LDA run on Hg6PAs (P-6m2), on the lattice of Hg6PSb finished: D(E) averaged from about 0.2 eV below to about 0.2 eV above EF = 0.493 states/eV per atom
PBE run on Ti4MoCN4 (Imm2) finished: D(E) averaged from about 0.2 eV below to about 0.2 eV above EF = 0.460 states/eV per atom, isotropic shear modulus μ (Hill approximation) = 168.5 GPa, Hill-averaged Young's modulus = 422.0 GPa
LDA (VWN) run on germanium(II) selenide (GeSe) (P6_3/mmc) finished: D(E) averaged from about 0.2 eV below to about 0.2 eV above EF = 0.150 states/eV per atom, mean carrier speed at the Fermi energy = 6.011 10⁵ m/s
BLYP run on Ti2NbN3 (P-3m1) finished: D(E) averaged from about 0.2 eV below to about 0.2 eV above EF = 0.494 states/eV per atom
PBEsol run on NiCu (P4/nmm) finished: D(E) averaged from about 0.2 eV below to about 0.2 eV above EF = 1.103 states/eV per atom, mean carrier speed at the Fermi energy = 2.552 10⁵ m/s, DOS spin polarization near EF = -63.88 %, maximum spin magnetic moment on a single atom = 0.501 Bohr magnetons
LDA run on BiNbSe4 (P-6m2), -3.6% biaxial strain in the (0001) plane finished: D(E) averaged from about 0.2 eV below to about 0.2 eV above EF = 0.847 states/eV per atom
PBEsol run on LuCd3 (Fm-3m), at 3 GPa finished: D(E) averaged from about 0.2 eV below to about 0.2 eV above EF = 0.316 states/eV per atom, mean carrier speed at the Fermi energy = 8.704 10⁵ m/s
PBE run on barium ferroniobate (Ba2FeNbO6) (Amm2), +1.6% biaxial strain in the (001) plane finished: D(E) averaged from about 0.2 eV below to about 0.2 eV above EF = 0.228 states/eV per atom, DOS spin polarization near EF = -58.50 %, maximum spin magnetic moment on a single atom = 3.588 Bohr magnetons, energy difference ΔE with respect to the unstrained lattice = 4.438 meV/atom, direction-averaged in-plane stress σip (positive for tension) = 3.502 GPa
PBE run on Si2CGe (Cm), +2% biaxial strain in the (010) plane (remark: doubtful: the k-mesh, or the interpolation on it, may be too coarse) finished: D(E) averaged from about 0.2 eV below to about 0.2 eV above EF = 0.161 states/eV per atom
PW91 run on ε-FeSi-type nickel monosilicide finished: D(E) averaged from about 0.2 eV below to about 0.2 eV above EF = 0.342 states/eV per atom
LDA run on BiP6 (C2/m), +1% uniaxial strain along [001] finished: D(E) averaged from about 0.2 eV below to about 0.2 eV above EF = 0.406 states/eV per atom
PBE run on TiVI6 (P-31m), +0.5% uniaxial strain along [0001] finished: D(E) averaged from about 0.2 eV below to about 0.2 eV above EF = 0.570 states/eV per atom, DOS spin polarization near EF = 54.38 %, maximum spin magnetic moment on a single atom = 2.065 Bohr magnetons
PBE+D3(BJ) run on InGaNAs (R3m) finished: D(E) averaged from about 0.2 eV below to about 0.2 eV above EF = 0.300 states/eV per atom
PBE+D3(BJ) run on HgGeO3 (R32), -3% biaxial strain in the (0001) plane, other dimensions held (remark: doubtful) finished: D(E) averaged from about 0.2 eV below to about 0.2 eV above EF = 0.023 states/eV per atom
PBEsol run on Sc2Hf5ZrN2 (Amm2), -1.5% biaxial strain in the (100) plane finished: D(E) averaged from about 0.2 eV below to about 0.2 eV above EF = 0.636 states/eV per atom, energy difference ΔE with respect to the unstrained lattice = 7.255 meV/atom, direction-averaged in-plane stress σip (positive for tension) = -4.262 GPa
PBEsol run on CaCu5 (P6/mmm), +1% biaxial strain in the (0001) plane finished: D(E) averaged from about 0.2 eV below to about 0.2 eV above EF = 0.427 states/eV per atom, direction-averaged in-plane stress σip (positive for tension) = 1.211 GPa
PBEsol run on C54 titanium disilicide (Fddd), +1.5% biaxial strain in the (001) plane finished: D(E) averaged from about 0.2 eV below to about 0.2 eV above EF = 0.372 states/eV per atom
revTPSS run on WC-type niobium(III) nitride finished: D(E) averaged from about 0.2 eV below to about 0.2 eV above EF = 0.107 states/eV per atom
PW91 run on MoAg (R-3m) finished: D(E) averaged from about 0.2 eV below to about 0.2 eV above EF = 0.727 states/eV per atom
PBE run on L10 NiMn (P4/mmm) finished: D(E) averaged from about 0.2 eV below to about 0.2 eV above EF = 0.692 states/eV per atom, mean carrier speed at the Fermi energy = 3.624 10⁵ m/s, DOS spin polarization near EF = -58.63 %, maximum spin magnetic moment on a single atom = 3.534 Bohr magnetons
PBEsol run on PtCo3Ge2Si2 (Pm) finished: D(E) averaged from about 0.2 eV below to about 0.2 eV above EF = 0.418 states/eV per atom
rev-vdW-DF2 run on SnCdSe2 (P4mm) finished: D(E) averaged from about 0.2 eV below to about 0.2 eV above EF = 0.221 states/eV per atom, mean carrier speed at the Fermi energy = 4.412 10⁵ m/s
PW91 run on Fe2PtPd3Ni2 (Pmm2) finished: D(E) averaged from about 0.2 eV below to about 0.2 eV above EF = 0.810 states/eV per atom, DOS spin polarization near EF = -57.45 %, maximum spin magnetic moment on a single atom = 3.059 Bohr magnetons
PW91 run on Cr3Se4, nanosheet, -1% uniaxial strain along a shortest lattice vector finished: D(E) averaged from about 0.2 eV below to about 0.2 eV above EF = 0.476 states/eV per atom, DOS spin polarization near EF = 91.89 %, maximum spin magnetic moment on a single atom = 3.343 Bohr magnetons
PBE run on NiCu4Zn5 (P4/mmm) finished: D(E) averaged from about 0.2 eV below to about 0.2 eV above EF = 0.336 states/eV per atom
PBE run on KMo2AgC2 (P-6m2), +1.5% uniaxial strain along [0001], other dimensions held finished: D(E) averaged from about 0.2 eV below to about 0.2 eV above EF = 0.660 states/eV per atom, energy difference ΔE with respect to the unstrained lattice = 1.583 meV/atom, σ (uniaxial, tension positive) = 2.679 GPa
PW91 run on Ag2Cu3NiSn2 (Amm2) finished: D(E) averaged from about 0.2 eV below to about 0.2 eV above EF = 0.393 states/eV per atom
WC run on V (Im-3m) finished: D(E) averaged from about 0.2 eV below to about 0.2 eV above EF = 1.718 states/eV per atom, mean carrier speed at the Fermi energy = 4.088 10⁵ m/s
r2SCAN run on CsScBr2Cl (P4/mmm), +2.25% biaxial strain in the (110) plane, other dimensions held finished: D(E) averaged from about 0.2 eV below to about 0.2 eV above EF = 0.582 states/eV per atom
LDA (VWN) run on PdPtNi2 (P2/m) finished: D(E) averaged from about 0.2 eV below to about 0.2 eV above EF = 1.704 states/eV per atom, mean carrier speed at the Fermi energy = 2.452 10⁵ m/s, DOS spin polarization near EF = -67.91 %, maximum spin magnetic moment on a single atom = 0.828 Bohr magnetons
LDA run on RhAl5 (Amm2) finished: D(E) averaged from about 0.2 eV below to about 0.2 eV above EF = 0.405 states/eV per atom
PBE+rVV10L run on bismuth monoselenide (BiSe) (P6_3/mmc), on the lattice of InSe (remark: doubtful) finished: D(E) averaged from about 0.2 eV below to about 0.2 eV above EF = 0.521 states/eV per atom, mean carrier speed at the Fermi energy = 6.869 10⁵ m/s